Calculated properties

When GdVO4 (I41/amd) is measured, the density is 5.48 g/cm³ (zircon, single crystal). At the r2SCAN level, zircon gadolinium orthovanadate shows a mass density of 5.48 g/cc, a formation energy with respect to competing phases of -212 meV per atom and a cohesive energy Ec of 6.59 eV per atom.
When GaTeCl (phase not stated) is measured, the density is 4.17 g/cm³. At the rev-vdW-DF2 level, GaTeCl (Pnnm) shows a mass density of 4.45 g/cc and a formation energy with respect to competing phases of -47 meV per atom.
At the r2SCAN level, SrLaZn10 (Pmmm) shows a mass density of 6.76 g/cc, a formation energy with respect to competing phases of 10 meV per atom, a cohesive energy Ec of 2.00 eV per atom and a density of states at the Fermi energy of 0.34 per eV per atom.
At the r2SCAN+rVV10 level, Ho6ZnS4 (Cmcm) shows a mass density of 8.08 g/cc, a formation energy with respect to competing phases of -9 meV per atom and a density of states at the Fermi energy of 0.52 per eV per atom.
According to r2SCAN, Zr2SeS2 (C2/m) has a mass density of 5.03 g/cc, a formation energy with respect to competing phases of 11 meV per atom, a cohesive energy Ec of 5.73 eV per atom and a density of states at the Fermi energy of 0.47 per eV per atom.
At the r2SCAN level, Ce3Sn7 (Cmmm) shows a mass density of 7.56 g/cc, a formation energy with respect to competing phases of -5 meV per atom, a cohesive energy Ec of 4.10 eV per atom and a density of states at the Fermi energy of 0.58 per eV per atom.
At the r2SCAN level, BaSn3O4 (R3m) shows a mass density of 5.63 g/cc, a formation energy with respect to competing phases of 190 meV per atom and a cohesive energy Ec of 4.60 eV per atom.
According to r2SCAN+rVV10, YThAs2 (R-3m) has a mass density of 7.61 g/cc, a formation energy with respect to competing phases of 6 meV per atom, a cohesive energy Ec of 5.91 eV per atom and a density of states at the Fermi energy of 0.36 per eV per atom.
At the r2SCAN+rVV10 level, HfSeS (P3m1) shows a mass density of 6.74 g/cc, a formation energy with respect to competing phases of 2 meV per atom and a cohesive energy Ec of 5.83 eV per atom.
According to r2SCAN+U, NiAs2O4 (P42/mbc) has a mass density of 4.70 g/cc and a formation energy with respect to competing phases of -39 meV per atom.
At the r2SCAN+U level, MnNbCl6 (P-31c) shows a mass density of 2.77 g/cc and a formation energy with respect to competing phases of 33 meV per atom.
At the vdW-DF-cx level, Ca7Tl2AlO2 (Amm2) shows a mass density of 4.58 g/cc, a formation energy with respect to competing phases of 15 meV per atom and a density of states at the Fermi energy of 0.34 per eV per atom.
At the r2SCAN+rVV10 level, Mg2Cd2Te3Se (C2) shows a mass density of 4.75 g/cc, a formation energy with respect to competing phases of 42 meV per atom and a cohesive energy Ec of 2.91 eV per atom.
At the r2SCAN level, Tl7Te5 (C2/m) shows a mass density of 7.76 g/cc, a formation energy with respect to competing phases of 41 meV per atom, a cohesive energy Ec of 2.45 eV per atom and a density of states at the Fermi energy of 0.40 per eV per atom.
Experimentally, YS (Fm-3m) has a density of 4.92 g/cm³ (cubic). According to r2SCAN, B1 yttrium monosulphide has a mass density of 4.76 g/cc, a formation energy with respect to competing phases of -27 meV per atom and a density of states at the Fermi energy of 0.45 per eV per atom.
At the r2SCAN level, V4BeC2 (Cmcm) shows a mass density of 5.45 g/cc, a formation energy with respect to competing phases of 21 meV per atom, a cohesive energy Ec of 5.89 eV per atom and a density of states at the Fermi energy of 0.52 per eV per atom.